OH-terminated α-cristobalite SiO2(101) with 4.9 single Si-OH groups per nm², band of the rock of CH3 bonded to Si (mixed with the antisymmetric Si-C stretch of CH3 bonded to Si; the 2nd highest in wavenumber of 3 such; 2 modes per cell) at the reacting site before the step O-SiMe3* + Al2Me6 → O-Al2Me5* + SiMe4 (earlier: SiMe3(NMe2) binds at O-H and loses NMe2 as HNMe2), supercell cross-section 1.6 nm² / r²SCAN+rVV10 (remark: not checked against measurements) / out-of-plane IR intensity per cell: 0.1 km/mol